{"formula": "a-Al2O3 (7.2 F/nm²)", "case": "surface Al atom (bonded to F and 3 O, and to Cl of the adsorbate; 3.5 Å below the adsorbate-free surface's top heavy atom) beside intact adsorbed TaCl5, 0.90 nm⁻² coverage", "xc": "PBEsol ΔSCF on r2SCAN+rVV10 geometries", "remark": "its lab check passed, but had no case like this; one small patch, and a learned potential made the glass; the surface is metastable, as it has a lower form; its calibration, in a metal, may not carry over; a bond of the surface opens", "EB(Al 2p3/2) (adsorbate-free surface E_vac = 0, calibrated to one experimental line) [eV]": 81.11}
{"formula": "amorphous-phase InGaZnO4", "case": "O atom (bonded to 1 Ga and 2 Zn; 2.77 Å from the defect) at an O vacancy holding one H (charge +1; as H on metal; the missing O was bonded to 1 Ga and 2 Zn; nearest metals Zn at 1.8 Å, Zn at 2.6 Å, Ga at 3.5 Å, Zn at 3.6 Å and Zn at 3.6 Å)", "xc": "r2SCAN", "remark": "not checked against measurements; a learned potential made the glass; includes a lasting rearrangement of the glass; without the cell's charged background, about 0.2 eV higher per unit of positive charge; with the core hole its sign may differ", "initial-state ΔBE(O 1s) vs. the O mean in the defect-free film [eV]": -0.42, "initial-state O 1s core-level shift (CLS) from the same atom's binding energy in the pristine structure [eV]": -0.04}
{"formula": "gaseous GeFBr3", "case": "name: tribromofluorogermane", "xc": "ωB97M-V//ωB97X-D3(BJ)", "remark": "not checked against measurements", "adiabatic ionization potential [eV]": 10.65, "E(neutral) − E(anion) with both at the neutral equilibrium geometry [eV]": 0.99, "adiabatic electron affinity Eea [eV]": 2.22, "VDE (anion) [eV]": 3.49}
{"formula": "adsorbed CF2 on bare Ti(0001)", "case": "coverage 0.84 per nm², reacted: split into C (on Ti) and 2 × F (on Ti), 2 C-F bonds opened", "xc": "rev-vdW-DF2", "remark": "the same calculation in r2SCAN+rVV10 missed its lab check; the program warned about an electronic state; other products may be lower", "adsorption energy of the reacted state relative to the gas-phase molecule (negative if exothermic) [eV]": -9.55}
{"formula": "a-InGaO (In:Ga = 1:2)", "case": "O atom (bonded to 2 In and 2 Ga; 2.51 Å from the defect) at an O vacancy holding one H (charge -1; as H on metal; the missing O was bonded to 1 In and 3 Ga; nearest metals In at 2.0 Å, Ga at 2.1 Å, Ga at 2.2 Å, Ga at 2.4 Å and Ga at 3.2 Å)", "xc": "LAK on r2SCAN geometries", "remark": "such values missed their lab check; a learned potential made the glass; metals trap two of the electrons, and in HSE06 such forms are almost never as stable as charge +1", "¹⁷O quadrupole coupling C_Q (eQV_zz/h) [MHz]": 2.36}
{"formula": "a-Si:H with C_H = 10 at.% (simulation cell: H12Si108)", "case": "reaction Si-H + H2 → Si-H + H2 of one molecule with one Si-H bond, at one 1.5 Å bond picked for a low transition state, with the attacked Si bonded to 1 H and 3 Si, and the leaving H to 1 Si", "xc": "rev-vdW-DF2 on r2SCAN+rVV10 geometries", "remark": "the same calculation in r2SCAN+rVV10 missed its lab check on reaction energies; a learned potential made the glass; some cells of the glass have a lower form; an exchange, so it measures only a rearrangement of the glass", "ΔEr (free gas + empty glass → reacted glass + free gaseous byproduct, < 0 if favorable) [eV]": 0.00}
{"formula": "zinc blende GaN with Ti on 18.8% of the cation sites and compensating vacancies on 6.25% of the cation sites", "case": "stress-free, one quasi-random Ga36Ti9N48 cell", "xc": "LDA", "remark": "not checked against measurements", "unit-cell dimension a [Å]": 4.477}
{"formula": "L12 Cu3Au", "sg": "Pm-3m", "case": "r2SCAN structure", "xc": "HSE06 + Boltzmann transport with a constant mean free path", "remark": "not checked against measurements", "orbital MR (B ⊥ I, Bλ = 100 T nm, three-axis average) [%]": 2.2, "orbital MR (B ⊥ I, Bλ = 1000 T nm, three-axis average) [%]": 44, "orbital Δρ/ρ (B ∥ I, three-axis average, Bℓ = 100 T nm) [%]": 0.47, "orbital Δρ/ρ (B ∥ I, three-axis average, Bℓ = 1000 T nm) [%]": 9.4}